orthorhombic CrErO3, (100) face, d_slab = 5.5 Å
functional: SCAN+rVV10
electron affinity (EA): 3.62 eV

Cs5AuBr4 in I4/mmm, (110) surface, 14.4 Å film
functional: DFT-PBEsol
surface energy γ: 0.09 J m⁻²

monoclinic Ge2ZrF8 in C2/m, isolated sheet, layer count 1
functional: DFT (LDA)
remark: doubtful: it includes the strain energy of another functional's geometry
formation energy per atom: -2.97 eV/atom

trigonal Bi2FeBa3O9 in P-3m1, point defect v_O⁰ (next to 1 Fe), supercell size: 30 atoms, reference: pure elements
functional: DFT-PBEsol
defect formation energy: 1.19 eV

orthorhombic Hf2CaSrO6 in Imm2, point defect Nb_Hf, 1 of 6 replaced
functional: DFT (r2SCAN)
net spin magnetization integrated over the cell: 1 Bohr magnetons
largest atomic spin magnetic moment: 0.511 Bohr magnetons

Pb5S4Se in I4/m, As substituting for Se, 1 in 4
functional: DFT (r2SCAN)
cell parameter a: 9.478 Å
c: 6.010 Å
average nearest-neighbor distance at the 6-coordinate dopant site: 2.958 Å
atomic volume change ΔΩ/Ω_0: -0.991 %

Co2IrCu3Al3 in Fmm2
functional: DFT (r2SCAN)
formation energy per atom: -0.26 eV/atom

cubic TiRb2Br6 in Fm-3m, point defect O_i⁰, supercell of 36 atoms
functional: DD-RSH-CAM
theoretical largest E_g near the Fermi energy: 4.087 eV
theoretical energy gap between occupied and unoccupied states: 4.087 eV

BaAgO2 in P4/mmm, neutral Ag-on-Ba antisite, 32-atom cell
functional: DFT-PBEsol
electronic DOS in a window of about ±0.4 eV centered on the Fermi energy: 0.477 states/eV per atom

NaC in Immm, (010) surface, 16.2 Å film
functional: r2SCAN+D3(BJ)
surface energy γ: 0.67 J m⁻²

orthorhombic CuAu3La2 in Pmm2, point defect v_Cu⁰, supercell of 24 atoms
functional: DFT (r2SCAN)
avg. 1NN radial relaxation around the defect (+ outward, − inward): -0.051 Å
maximum atomic displacement in the host lattice: 0.068 Å

tetragonal RhIr4 in I4/m
functional: DFT-PBEsol
average volume per atom: 13.9 A^3/atom